bare TiN(100), reaction MoCp2H2 → MoH2(C5H5)* + C5H5* (MoCp2H2 = bis(cyclopentadienyl)dihydridomolybdenum) at a full inhibitor layer of acetylacetone (enol) (bound by Hacac → C5H7O2* + ½ H2; 3.4 per nm²), 1.78 nm² cell by rev-vdW-DF2//r2SCAN+rVV10 (remark: not checked against measurements; a structure isn't fully relaxed; from a constrained structure, not a true saddle) → transition-state energy (relative to the separated reactants) 4.90 eV, activation barrier (from the adsorbed state) 5.40 eV, shift of the transition-state energy by the inhibitor (inhibited less uninhibited surface, each at its best site) 6.58 eV
OH-terminated amorphous Al₂O₃ (7.2 OH nm⁻²), reaction [C2H5O]* + HfCl4 → Cl* + [C2H5O]HfCl3 at a full inhibitor layer of ethanol (bound by EtOH + OH* → C2H5O* + H2O; 5.4 per nm²), less one molecule per cell,, slab cell with a surface area of 1.11 nm² by rev-vdW-DF2//r2SCAN+rVV10 (remark: not checked against measurements; from a constrained structure, not a true saddle; one patch of a glass that a learned potential made; the products lie above the transition state; the slab has a lower form) → transition-state energy (relative to the separated reactants) -0.24 eV
non-crystalline Si₃N₄ with 4.3 surface NH₂ and 4.3 surface NH per square nanometer, reaction Mo(CO)6 → Mo(CO)5* + CO at a full inhibitor layer of acetic acid (bound by AcOH + NH2* → C2H3O2* + NH3; 4.3 per nm²), less one molecule per cell,, slab cell with a surface area of 1.16 nm² by r2SCAN+rVV10 (remark: not checked against measurements; its edge-sharing tetrahedra may be unusually reactive; one patch of a glass that a learned potential made; the slab has a lower form) → transition-state energy (relative to the separated reactants) 0.56 eV, activation barrier (from the adsorbed state) 1.19 eV, shift of the transition-state energy by the inhibitor (inhibited less uninhibited surface, each at its best site) 0.02 eV, reaction energy (from the separated reactants to the adsorbed products) 0.19 eV, reaction energy (from the separated reactants to the separated products) 0.36 eV
W (110), bare, reaction MoCl5 → MoCl4* + Cl* at a full inhibitor layer of isopropanol (bound by iPrOH → C3H7O* + ½ H2; 4.0 per nm²), less one molecule per cell,, slab cell with a surface area of 1.48 nm² by optB88-vdW//r2SCAN+rVV10 (remark: not checked against measurements; from a constrained structure, not a true saddle; the inhibitors move aside, over an unknown barrier) → transition-state energy (relative to the separated reactants) -5.17 eV, shift of the transition-state energy by the inhibitor (inhibited less uninhibited surface, each at its best site) 0.82 eV